Computed values

GaN, pair made of Mn substituting for Ga and Cd substituting for Ga (Mn_Ga–Cd_Ga), charge +1, spin 1, about Cs symmetry, nucleus: Mn with 4 N at 1.74 to 1.83 Å, part of the defect and with the most spin
functional: HSE06
remark: not checked against measurements
⁵⁵Mn NQCC (eQV_zz/h): 15.8 MHz
electric field gradient asymmetry parameter: 0.66